DFT results

formula, method, remark, thermochemical threshold energy at 0 K [eV]
gas-phase electron-impact dissociative ionization GeFBr2 + e⁻ → F⁺ + GeBr2 + 2e⁻, CCSD(T)//ωB97X-D3(BJ), not checked against measurements, 20.59
dissociative electron attachment to gas-phase Ta(SiH3)Cl4 yielding Ta(SiH3)Cl3⁻ + Cl, PBE0-D3(BJ)//ωB97X-D3(BJ), not checked against measurements, 1.85